DFT results

r2SCAN+rVV10 gives cubic ZnS(110) grown on monoclinic Bi₂Se₃O₁₀(100) a work of interfacial separation of 0.346 J m-2, a shortest distance across the interface of 2.09 angstrom and an interface dipole of -0.329 eV. HSE06 + spin-orbit coupling predicts that Si0.0625Ge0.9375/Si0.4375Ge0.5625 on Si(001) has a conduction band discontinuity ΔEc (positive if higher in Si₀.₄₃₇₅Ge₀.₅₆₂₅) of -0.162 eV, a valence band discontinuity ΔEv (positive if higher in Si₀.₀₆₂₅Ge₀.₉₃₇₅) of 0.397 eV, a computed Eg(Si₀.₀₆₂₅Ge₀.₉₃₇₅) of 0.498 eV and a computed Eg(Si₀.₄₃₇₅Ge₀.₅₆₂₅) of 0.733 eV.